Formula & Space group & Functional & Result \\
\hline
FeCo$_7$ & P4/mmm & r2SCAN meta-GGA & ΔH$_f$ 0.0 eV atom⁻¹ \\
Ba$_2$Cu$_2$PuS$_5$ & C2/m & r2SCAN shifted to the HSE06 gap & refractive index in the long-wavelength limit 2.74; high-frequency dielectric constant 7.52; RI at 589 nm 2.68; long-wavelength birefringence 0.422; 589 nm birefringence 0.247; photon energy hν at the 1 per micron onset of direct absorption 1.28 eV \\